Q: What does DFT (PBEsol) give for a (10-10)-oriented IrNaS2 surface (space group P-3m1, no. 164) (15.7-Å-thick slab)?
A: The ionization potential is 4.44 eV.

Task: estimate the GLLB-SC result for SrCaSeS3 (space group Aem2).
Answer: theoretical band gap 1.98 eV

Q: What does DFT-LDA give for the (11-20) surface of RbLi2BiCl6 (space group R-3) (6.6 Å film) (remark: doubtful: the cells may differ in a second way, such as a distortion that only some of them made, so their differences needn't come from the stated change)?
A: The theoretical band gap is 3.49 eV.

Task: estimate the PET-OMAD-S (machine-learned potential) result for MoTaW2 (space group Fm-3m, no. 225) (remark: without LO-TO splitting).
Answer: top optical phonon 216 cm⁻¹

Q: What does SOGGA give for the (110) surface of Au2Ag3Cu2 (space group Cmmm) (12.0 Å film)?
A: The density of states within about 0.2 eV of the Fermi level is 0.292 states/eV per atom.

Q: What does DFT (PBEsol) give for a (010)-oriented CdSe3Zn2 surface (space group Cc, no. 9) (6.1-Å-thick slab)?
A: The theoretical smallest direct gap is 1.715 eV.

Q: What does WC give for the (110) surface of MgYAu2 (space group P4/mmm) (9.6 Å film)?
A: The theoretical band gap is 0.00 eV.

Task: estimate the HISS result for a (100)-oriented Co4Ga3Ta surface (space group I4/mmm, no. 139) (4.1-Å-thick slab).
Answer: density of states within about 0.2 eV of the Fermi level 0.216 states/eV per atom, spin polarisation near the Fermi level 57.72 % and largest spin moment on one atom 1.766 μB